Calculated properties

r²SCAN predicts that a Ge-for-Sn substitution (GeSn) (12-fold site) in manganese tin selenide (Mn3Sn2Se2) (R-3m) (1/8 substitution) (remark: doubtful: it includes the strain energy of another functional's geometry) has a substitution energy of 0.44 eV.

GGA-PBEsol gives Au substituting for Cu in Y2PdCuAl4 (Amm2) (1 in 4) a substitution energy of -0.98 eV.

r²SCAN predicts that a S-for-As substitution (SAs) in chalcopyrite cadmium germanium diarsenide (I-42d) (1/16 substitution) has a substitution energy of 0.13 eV.

GGA-PBEsol gives a Te-for-Se substitution (TeSe) in palladium thallium selenide (Pd3Tl2Se2) (R-3m) (1/8 substitution) a substitution energy of 0.25 eV.

HSE gives a Bi-for-As substitution (BiAs) in gallium monoarsenide (P4_2/mnm) (1/16 substitution) a substitution energy of 1.21 eV.

SevenNet-0 (machine-learned potential) predicts that a Mn-for-Al substitution (MnAl) in L21 TiCu2Al (1/8 substitution) has a substitution energy of 0.79 eV.

PET-MAD-S 1.6 (machine-learned potential) predicts that Hg substituting for Ag in Fr3Ag3Sb2 (R-3m) (1 in 12) has a substitution energy of 0.16 eV.

r2SCAN+D3(BJ)-ATM predicts that Zr substituting for Y in La2Y2Lu2O9 (P-3m1) (1 in 6) has a substitution energy of 1.81 eV.

r2SCAN+D3(BJ)-ATM gives a Ga-for-Si substitution (GaSi) (next to 3 Mo, 5 Si and 2 W) in ordered W0.75Mo0.25Ge0.5Si1.5 (C2/m) (1/18 substitution) a substitution energy of 0.48 eV.

GGA-PBEsol gives Pb substituting for In (16-fold site) in In6Al7 (R-3m) (1 in 24) a substitution energy of 0.09 eV.

PET-OMat-S (machine-learned potential) gives Ag substituting for Cu in Sr3Au4Cu2 (C2/m) (1 in 6) a substitution energy of -0.16 eV.

GGA-PBEsol predicts that a K-for-Sr substitution (KSr) in SrRh2B2N (I4/mmm) (1/5 substitution) has a substitution energy of 2.60 eV.

vdW-DF-C09 gives a Si-for-Al substitution (SiAl) (next to 8 Al and 4 Zr) in intermetallic ZrTi2Al5 (I4/mmm) (1/25 substitution) (remark: doubtful: it includes the strain energy of another functional's geometry) a substitution energy of -0.04 eV.

SevenNet-l3i5 (machine-learned potential) gives a Mg-for-Sn substitution (MgSn) in Mn3GeSn2 (P6/mmm) (1/12 substitution) a substitution energy of -0.21 eV.

r2SCAN+rVV10+SOC gives a Te-for-P substitution (TeP) in calcium iridium nickel phosphide (CaIrNiP2) (I-4m2) (1/10 substitution) (remark: doubtful: it includes the strain energy of another functional's geometry) a substitution energy of 1.35 eV.

GGA-PBEsol predicts that an Ag-for-Pt substitution (AgPt) (next to 3 Ca, 4 Pt, 3 Sn and 1 Y) in intermetallic CaYPt4Sn2 (P-6m2) (1/16 substitution) has a substitution energy of 0.80 eV.

GGA-PBEsol gives a B-for-C substitution (BC) (site 2 of 2) in β-niobium hemicarbide (1/9 substitution) a substitution energy of 0.94 eV.

SCAN+rVV10 predicts that a Cd-for-Ta substitution (CdTa) (site 1 of 2) in 6R-tantalum(IV) selenide (1/8 substitution) (remark: doubtful: it includes the strain energy of another functional's geometry) has a substitution energy of 2.32 eV.

GGA-PBEsol predicts that an Ag-for-Mg substitution (AgMg) (6-fold site) in magnesium molybdenum oxide (Mg2Mo3O8) (P6_3mc) (1/4 substitution) (remark: doubtful: a label or description may not fit the structure that was computed) has a substitution energy of 5.50 eV.

r²SCAN predicts that a Cl-for-O substitution (ClO) in strontium ruthenium oxide (SrRu2O6) (P-31m) (1/18 substitution) (remark: doubtful: the cells may differ in a second way, such as a distortion that only some of them made, so their differences needn't come from the stated change) has a substitution energy of -0.81 eV.

r²SCAN predicts that F substituting for N in pyrite-type GeN2 (Pa-3) (1 in 16) has a substitution energy of -1.13 eV.

r²SCAN predicts that a N-for-C substitution (NC) in yttrium carbide (Y5C) (R-3m) (1/4 substitution) has a substitution energy of -2.52 eV.

HSE gives a Ba-for-La substitution (BaLa) (3-fold site) in intermetallic La5Ru2Zn (Fmmm) (1/20 substitution) (remark: doubtful: it includes the strain energy of another functional's geometry) a substitution energy of 0.76 eV.

r²SCAN predicts that a Li-for-Cu substitution (LiCu) in intermetallic Ba3Au4Cu2 (C2/m) (1/6 substitution) has a substitution energy of -0.32 eV.